r2SCAN+rVV10//rev-vdW-DF2 gives the dissociation of adsorbed CH<sub>3</sub>CH<sub>2</sub>I into adsorbed CH<sub>2</sub>CH<sub>2</sub>I and H on CO-precovered Ir(111) (7.8 CO per nm²) (supercell area of 1.03 nm²) (remark: the same calculation in rev-vdW-DF2 missed its lab check on clean surfaces' barriers; the barrier may be too high, as the path starts above the reactants' lowest state; the layer rearranges into a higher form than its reference, and a lower one may exist) an E<sub>a</sub>,app (from the gas-phase reactant) of 0.52 eV and an E<sub>TS</sub>(covered) − E<sub>TS</sub>(clean), both relative to the gas phase of 1.71 eV.
rev-vdW-DF2 predicts that the reaction Rh(EtCp)(chd)* → Rh(EtCp)* + chd* on Rh(211) precovered with 7.9 NH per nm² (1.78 nm² cell, chd: 1,3-cyclohexadiene) (remark: this method missed its lab check on clean surfaces' barriers) has a barrier height from the adsorbed reactant to the transition state of 1.05 eV.
DFT (r2SCAN) gives the As–Zr complex (As<sub>Si</sub>–Zr<sub>Si</sub>) in α-quartz silica (net magnetization 0 μB (q = +1), 1 μB (q = 0)) (remark: one charge is never the lowest (negative U)) a mass-weighted displacement ΔQ between charge states +1 and 0 of 7.60 amu^½ Å and a maximum ionic displacement between the +1 and 0 charge states of 0.74 Å.
r2SCAN+rVV10 predicts that the short-circuited Ru/wz-Al<sub>0.67</sub>Sc<sub>0.33</sub>N/Ru heterostructure with all layers (0001)-oriented (8 cation planes thick, ordered alloy with zigzag chains of the rarer cation, hcp Ru strained to fit the film, abrupt single-domain model, with 1/3 N added for each outermost cation at its top interface, polarized away from the top interface, planes counted from the interface that the polarization points away from) (remark: not checked against measurements) has a Fermi-level density of states of cation layer 7 of 0.013 per eV per cation and a Fermi-level density of states of cation layer 8 of 0.049 per eV per cation.